First-principles data

1. Rb₂BaNpTe₄ (space group P2/m), Mössbauer hyperfine parameters of 237Np: r2SCAN+rVV10 chemical isomer shift of neptunium with respect to NpAl₂ 6 mm/s